First-principles data

[AK13] Mg2GeSiSb4 (I-4): me* = 0.35 m_0
[DFT (PBEsol)] Ta2Nb2NiPd (P4mm): DOS near EF (about ±0.4 eV) = 0.796 states/eV per atom, energy relative to the composition-weighted average of TaNbPd and TaNbNi in their P4/nmm forms = 3.922 meV per atom
[MS-PBEl] CoAl2 (Fm-3m): DOS near EF (about ±0.4 eV) = 0.589 states/eV per atom
[DFT (PBEsol)] WRu2In (P4/mmm): Debye characteristic temperature from elastic data = 337.8 K